Simulation summary

| crystal | symmetry | method | result |
|---|---|---|---|
| CsBaAs | Pnma | r2SCAN+rVV10 shifted to the HSE06 gap | RI at 589 nm (along a) 3.33; refractive index along the b axis at 589 nm 3.08; index of refraction along c at a wavelength of 589 nm 3.11 |
| Al2CTe | I-42d | r2SCAN shifted to the HSE06 gap | ordinary refractive index at 589 nm 3.14; index of refraction along c at a wavelength of 589 nm 2.95 |